Q: What does LAK on r²SCAN geometries give for an O atom (bonded to 1 In and 2 Ga; 3.00 Å from the defect) at interstitial H (charge +1; as a hydroxyl; nearest metals In at 2.6 Å, In at 2.8 Å, In at 2.8 Å, Ga at 3.3 Å and In at 3.6 Å) in amorphous In-Ga oxide (In:Ga = 2:1) (remark: such values missed their lab check; a learned potential made the glass)?
A: The ¹⁷O quadrupolar coupling constant C_Q is 4.57 MHz.

Q: What does LAK on r²SCAN geometries give for an O atom (bonded to 3 In and 1 Zn; 3.59 Å from the defect) at an O vacancy (charge +2; the missing O was bonded to 4 In; nearest metals In at 2.4 Å, In at 2.4 Å, In at 2.7 Å, In at 2.9 Å and Zn at 3.6 Å) in non-crystalline In-Zn oxide of metal composition In:Zn = 2:1 (remark: such values missed their lab check; a learned potential made the glass)?
A: The ¹⁷O quadrupolar coupling constant C_Q is 1.54 MHz.

Q: What does DFT-r2SCAN give for an O atom (bonded to 3 In; to 3 In and 1 Zn without the defect; 2.84 Å from the defect) at an O vacancy (charge +2; the missing O was bonded to 2 In and 2 Zn; nearest metals In at 2.1 Å, In at 2.2 Å, Zn at 2.4 Å, Zn at 2.7 Å and Zn at 3.3 Å) in amorphous In-Zn oxide (In:Zn = 1:1) (remark: such values missed their lab check; a learned potential made the glass; the sign means little, as η is near 1)?
A: The ¹⁷O quadrupolar coupling constant C_Q is 2.38 MHz and the quadrupolar asymmetry parameter η_Q is 0.93.

Q: What does LAK on r²SCAN geometries give for an O atom (bonded to 1 In, 1 Ga and 1 Zn; 3.91 Å from the defect) at interstitial H (charge -1; as a hydroxyl; nearest metals Ga at 2.4 Å, Zn at 2.5 Å, In at 2.6 Å, In at 2.8 Å and In at 2.9 Å) in non-crystalline In–Ga–Zn oxide with [In]:[Ga]:[Zn] = 3:1:1 (remark: such values missed their lab check; a learned potential made the glass; it may ionize in a larger cell; metals trap two of the electrons, and in HSE06 such forms are almost never as stable as charge +1; includes a lasting rearrangement of the glass)?
A: The ¹⁷O quadrupolar coupling constant C_Q is 4.54 MHz.

Q: What does DFT-r2SCAN give for an O atom (bonded to 3 Ga; 2.72 Å from the defect) at interstitial H (charge -1; as H on metal; nearest metals Zn at 1.6 Å, Ga at 1.8 Å, Ga at 2.4 Å, Ga at 2.8 Å and Ga at 2.9 Å) in non-crystalline In–Ga–Zn oxide with [In]:[Ga]:[Zn] = 1:4:1 (remark: such values missed their lab check; a learned potential made the glass; usually not the lowest form at this charge; includes a lasting rearrangement of the glass)?
A: The ¹⁷O quadrupolar coupling constant C_Q is 5.01 MHz and the quadrupolar asymmetry parameter η_Q is 0.81.

Q: What does HSE06 on r²SCAN geometries give for an O atom (bonded to 2 In and 2 Zn; 3.17 Å from the defect) at an O vacancy (charge +2; the missing O was bonded to 2 In and 1 Zn; nearest metals Zn at 2.3 Å, In at 2.3 Å, In at 2.5 Å, Zn at 3.0 Å and Zn at 3.1 Å) in amorphous In-Zn oxide (In:Zn = 5:1) (remark: such values missed their lab check; a learned potential made the glass; the sign means little, as η is near 1)?
A: The ¹⁷O quadrupolar coupling constant C_Q is -1.16 MHz.

Q: What does DFT-r2SCAN give for an O atom (bonded to 3 Ga; 2.35 Å from the defect) at an O vacancy holding one H (charge -1; as H on metal; the missing O was bonded to 1 In and 2 Ga; nearest metals Ga at 1.7 Å, In at 1.8 Å, Ga at 2.2 Å, Ga at 3.2 Å and Ga at 3.3 Å) in non-crystalline In-Ga oxide of metal composition In:Ga = 1:5 (remark: such values missed their lab check; a learned potential made the glass; metals trap two of the electrons, and in HSE06 such forms are almost never as stable as charge +1)?
A: The ¹⁷O quadrupolar coupling constant C_Q is 6.02 MHz and the quadrupolar asymmetry parameter η_Q is 0.20.

Q: What does LAK on r²SCAN geometries give for an O atom (bonded to 4 In; 3.20 Å from the defect) at interstitial H (charge -1; as H on metal; nearest metals In at 1.9 Å, In at 2.7 Å, In at 2.9 Å, In at 3.1 Å and In at 3.2 Å) in am-In₂O₃ (remark: such values missed their lab check; a learned potential made the glass; usually not the lowest form at this charge)?
A: The ¹⁷O quadrupolar coupling constant C_Q is 3.64 MHz.

Task: estimate the LAK on r²SCAN geometries result for an O atom (bonded to 2 In and 1 Ga; 3.15 Å from the defect) at interstitial H (charge -1; as H on metal; nearest metals In at 1.8 Å, Zn at 2.1 Å, Ga at 2.7 Å, Zn at 3.1 Å and Ga at 3.5 Å) in non-crystalline In–Ga–Zn oxide with [In]:[Ga]:[Zn] = 3:2:1 (remark: such values missed their lab check; a learned potential made the glass; usually not the lowest form at this charge).
Answer: ¹⁷O quadrupolar coupling constant C_Q 5.34 MHz

Task: estimate the HSE06 on r²SCAN geometries result for an O atom (bonded to 2 In and 1 Ga; 3.88 Å from the defect) at interstitial H (charge +1; as a hydroxyl; nearest metals Ga at 2.4 Å, In at 2.5 Å, Ga at 2.5 Å, Ga at 2.8 Å and Ga at 3.0 Å) in non-crystalline In–Ga–Zn oxide with [In]:[Ga]:[Zn] = 2:3:1 (remark: such values missed their lab check; a learned potential made the glass; includes a lasting rearrangement of the glass).
Answer: ¹⁷O quadrupolar coupling constant C_Q 4.91 MHz

Q: What does LAK on r²SCAN geometries give for an O atom (bonded to 2 Ga and 1 Zn; 3.93 Å from the defect) at interstitial H (charge +1; as a hydroxyl; nearest metals Ga at 2.5 Å, Ga at 2.6 Å, Ga at 2.6 Å, Ga at 2.7 Å and Ga at 3.3 Å) in amorphous Ga-Zn oxide (Ga:Zn = 5:1) (remark: such values missed their lab check; a learned potential made the glass; includes a lasting rearrangement of the glass)?
A: The ¹⁷O quadrupolar coupling constant C_Q is 5.68 MHz.

Q: What does LAK on r²SCAN geometries give for an O atom (bonded to 2 Ga and 1 Zn; 3.25 Å from the defect) at interstitial H (charge -1; as a hydroxyl; nearest metals Zn at 2.4 Å, Ga at 2.4 Å, Zn at 2.4 Å, Zn at 2.7 Å and Ga at 3.1 Å) in non-crystalline In–Ga–Zn oxide with [In]:[Ga]:[Zn] = 2:1:3 (remark: such values missed their lab check; a learned potential made the glass; it may ionize in a larger cell; metals trap two of the electrons, and in HSE06 such forms are almost never as stable as charge +1)?
A: The ¹⁷O quadrupolar coupling constant C_Q is 4.24 MHz.

Q: What does LAK on r²SCAN geometries give for an O atom (bonded to 2 Ga and 2 Zn; 3.16 Å from the defect) at an O vacancy holding one H (charge +1; as H on metal; the missing O was bonded to 3 Ga; nearest metals Ga at 1.7 Å, Ga at 2.1 Å, Ga at 3.0 Å, Ga at 3.0 Å and Zn at 3.1 Å) in non-crystalline Ga-Zn oxide of metal composition Ga:Zn = 2:1 (remark: such values missed their lab check; a learned potential made the glass)?
A: The ¹⁷O quadrupolar coupling constant C_Q is 3.01 MHz.

Task: estimate the HSE06 on r²SCAN geometries result for an O atom (bonded to 2 In and 1 Zn at 2.02 to 2.20 Å) in non-crystalline In-Zn oxide of metal composition In:Zn = 1:2 (no defects, quench #7) (remark: such values missed their lab check; a learned potential made the glass).
Answer: ¹⁷O quadrupolar coupling constant C_Q 3.59 MHz

Q: What does LAK on r²SCAN geometries give for an O atom (bonded to 1 In and 2 Ga; 3.50 Å from the defect) at interstitial H (charge +1; as a hydroxyl; nearest metals Ga at 2.3 Å, Ga at 2.4 Å, In at 2.5 Å, Ga at 3.0 Å and In at 3.0 Å) in non-crystalline In-Ga oxide of metal composition In:Ga = 1:2 (remark: such values missed their lab check; a learned potential made the glass)?
A: The ¹⁷O quadrupolar coupling constant C_Q is 4.93 MHz.

Q: What does HSE06 on r²SCAN geometries give for an O atom (bonded to 1 Ga and 2 Zn at 1.85 to 1.97 Å) (the higher in coupling of 2 such) in non-crystalline In–Ga–Zn oxide with [In]:[Ga]:[Zn] = 1:3:6 (no defects, quench #6) (remark: such values missed their lab check; a learned potential made the glass)?
A: The ¹⁷O quadrupolar coupling constant C_Q is 4.52 MHz.

Q: What does DFT-r2SCAN give for an O atom (bonded to 2 In and 1 Ga; 3.93 Å from the defect) at an O vacancy with one H 2.7 Å away (charge -1; as H on metal; the missing O was bonded to 1 In, 1 Ga and 1 Zn; the metals nearest to the vacant site are Ga at 1.6 Å, Zn at 1.7 Å, In at 2.3 Å, Zn at 3.2 Å and Zn at 3.7 Å) in non-crystalline In–Ga–Zn oxide with [In]:[Ga]:[Zn] = 5:1:6 (remark: such values missed their lab check; a learned potential made the glass; it may ionize in a larger cell; metals trap two of the electrons, and in HSE06 such forms are almost never as stable as charge +1)?
A: The ¹⁷O quadrupolar coupling constant C_Q is 4.70 MHz and the quadrupolar asymmetry parameter η_Q is 0.71.

Task: estimate the DFT-r2SCAN result for an O atom (bonded to 1 Ga and 3 Zn at 1.85 to 2.10 Å) (the 2nd highest in coupling of 3 such) in amorphous Ga-Zn oxide (Ga:Zn = 1:2) (defect-free, quenched sample 7) (remark: such values missed their lab check; a learned potential made the glass; the sign means little, as η is near 1).
Answer: ¹⁷O quadrupolar coupling constant C_Q -2.06 MHz and quadrupolar asymmetry parameter η_Q 0.91

Q: What does HSE06 on r²SCAN geometries give for an O atom (neighbours Ga at 2.11 Å (which has 5 O), In at 2.16 Å (5 O), In at 2.18 Å (5 O), In at 2.20 Å (6 O); 3.09 Å from the defect) at an O vacancy (charge +2; the missing O was bonded to 1 Ga and 2 Zn; nearest metals Zn at 2.1 Å, Ga at 2.1 Å, Zn at 2.9 Å, In at 2.9 Å and Ga at 3.1 Å) in amorphous InGaZnO₄ cooled from the melt at 3 K/ps (remark: such values missed their lab check; a learned potential made the glass; includes a lasting rearrangement of the glass)?
A: The ¹⁷O quadrupolar coupling constant C_Q is -1.52 MHz and the quadrupolar asymmetry parameter η_Q is 0.76.

Task: estimate the HSE06 on r²SCAN geometries result for an O atom (bonded to 2 Ga; to 3 Ga without the defect; 1.60 Å from the defect) at interstitial H (charge -1; as a hydroxyl; nearest metals Ga at 2.4 Å, Ga at 2.4 Å, Ga at 2.5 Å, Ga at 3.0 Å and Ga at 3.2 Å) in amorphous Ga2O3 (remark: such values missed their lab check; a learned potential made the glass; metals trap two of the electrons).
Answer: ¹⁷O quadrupolar coupling constant C_Q 4.95 MHz

Task: estimate the HSE06 on r²SCAN geometries result for an O atom (bonded to 4 In; 3.52 Å from the defect) at an O vacancy holding one H (charge +1; as H on metal; the missing O was bonded to 1 In and 2 Ga; nearest metals Ga at 1.7 Å, Ga at 2.2 Å, In at 2.3 Å, In at 3.0 Å and Zn at 3.4 Å) in non-crystalline In–Ga–Zn oxide with [In]:[Ga]:[Zn] = 2:1:1 (remark: such values missed their lab check; a learned potential made the glass).
Answer: ¹⁷O quadrupolar coupling constant C_Q 2.39 MHz

Task: estimate the DFT-r2SCAN result for an O atom (bonded to 3 In; 3.77 Å from the defect) at interstitial H (charge -1; as H on metal; nearest metals In at 1.8 Å, Zn at 2.2 Å, In at 2.8 Å, In at 3.2 Å and In at 3.2 Å) in non-crystalline In–Ga–Zn oxide with [In]:[Ga]:[Zn] = 10:1:1 (remark: such values missed their lab check; a learned potential made the glass; usually not the lowest form at this charge; includes a lasting rearrangement of the glass).
Answer: ¹⁷O quadrupolar coupling constant C_Q 4.35 MHz and quadrupolar asymmetry parameter η_Q 0.27

Q: What does DFT-r2SCAN give for an O atom (bonded to 2 In and 2 Zn at 2.00 to 2.30 Å) in non-crystalline In–Ga–Zn oxide with [In]:[Ga]:[Zn] = 1:2:1 (no defects, quench #6) (remark: such values missed their lab check; a learned potential made the glass)?
A: The ¹⁷O quadrupolar coupling constant C_Q is 1.69 MHz and the quadrupolar asymmetry parameter η_Q is 0.33.

Q: What does DFT-r2SCAN give for an O atom (bonded to 1 Ga and 3 Zn; 3.85 Å from the defect) at interstitial H (charge +1; as a hydroxyl; nearest metals Zn at 2.5 Å, Zn at 2.5 Å, Zn at 2.6 Å, Zn at 2.8 Å and Zn at 2.9 Å) in amorphous Ga-Zn oxide (Ga:Zn = 1:5) (remark: such values missed their lab check; a learned potential made the glass; includes a lasting rearrangement of the glass; the sign means little, as η is near 1)?
A: The ¹⁷O quadrupolar coupling constant C_Q is 3.06 MHz and the quadrupolar asymmetry parameter η_Q is 0.99.